Simulation summary

| formula | space group | functional | average volume per atom [A^3/atom] |
|---|---|---|---|
| K2Be2O3 | I213, cubic | DFT-r2SCAN | 15.2 |